Crystal, Case, Theory, Remark, Result
ethanethiol adsorbed on clean Cu(110), "undissociated, 0.93 molecules/nm²", rev-vdW-DF2, -, shortest S(adsorbate)-Cu(surface) bond length 2.27 Å
Si₂H₆ on the Si-terminated tetragonal MoSi₂(112) surface at an initial Cl coverage of 8.1 atoms/nm², surface cell area 1.24 nm², rev-vdW-DF2, the surface itself rearranges; the layer has a lower arrangement that the search missed; may include a further rebuilding of the surface, length of the longest Si-H bond within the adsorbed species 1.50 Å; internal Si-Si bond length of the adsorbate 2.35 Å
rearranged form of amorphous Si3N4 with F and NH, "one impact of a neutral 5 eV H atom, incident along the normal, on a line that passes 1.77 Å from H 0.7 Å above the top and 1.30 Å from N at the top, slab at 0 K, at the moment of the greatest force on the projectile", RPBE on r2SCAN geometries, "not checked against measurements; one trajectory, not a mean; a learned potential made the glass", PE vs. resting slab + distant projectile 3.46 eV
"bare, unpassivated (100) TiN", "N atom (bonded to 2 C and Si, and to Ti of the surface) of intact adsorbed SiH3(NMe2), θ = 0.86 nm⁻²", r2SCAN on r2SCAN+rVV10 geometries, the hole is probably overscreened in this small cell, "N Bader charge (core-hole state, incl. hole charge) -1.32 e; Bader electrons gained by the adsorbate upon core-hole creation (overestimates the charge transfer) 0.47"
α-cristobalite SiO2(101) with 4.9 single silanols per nm², "surface O atom (bonded to Si, and to Al of the adsorbate; 0.3 Å below the adsorbate-free surface's top heavy atom) beside the adsorbed product of the step O-AlMeCl* + O3 → O-AlCl(CH2-OOOH)* (earlier: AlMe2Cl monomer binds at O-H and loses Me as CH4), coverage 0.61 per nm²", r2SCAN on r2SCAN+rVV10 geometries, the product may have lower forms, "Bader atomic charge q(O) in the electronic ground state -1.63 e; O Bader charge (core-hole state, incl. hole charge) -0.89 e"
SiO₂ on fully relaxed (001) Si₀.₂₅Ge₀.₇₅, "Ge atom (bonded to 1 F at 1.76 Å, 2 Si at 2.37 to 2.44 Å and 1 Ge at 2.47 Å; bonded to the added F; 1.5 Å into the Si0.25Ge0.75 from the interface) at a Ge dangling bond (backed by two Si and one Ge) with added F (charge 0; 0.6 Å into the Si0.25Ge0.75 from the interface) in a stack", r2SCAN ΔSCF on HSE06 geometries, atoms' shifts narrowly missed their lab check; one small model of the interface; the alloy is an ordered stand-in, Ge 2p core-level shift relative to the same atom in the defect-free structure 0.61 eV
a-InZnO (In:Zn = 1:2), "Zn atom (neighbours O at 1.91, 1.98, 2.02 and 2.10 Å; nearest metal In at 2.91 Å; 2.51 Å from the defect) at an O vacancy (charge +2; the missing O was bonded to 1 In and 3 Zn; nearest metals Zn at 2.5 Å, In at 2.8 Å, Zn at 2.9 Å, Zn at 3.0 Å and Zn at 3.1 Å)", r2SCAN ΔSCF, "not checked against measurements; a learned potential made the glass; without the cell's charged background, about 0.2 eV higher per unit of positive charge", Zn 2p core-level binding energy shift relative to the Zn average in the defect-free film 0.65 eV
Ru(Me-amd)2(CO)2 adsorbed on Ru(0001) precovered with 1.3 Me-amd per nm², "1.59 nm² cell, Me-amd: N,N'-dimethylacetamidinate", rev-vdW-DF2, the search may have missed a lower arrangement of the layer, net adsorbate charge (Bader partitioning of the electron density) -1.12 e; work function shift upon adsorption -0.11 eV; maximum harmonic vibrational wavenumber of the adsorbate 3084 cm⁻¹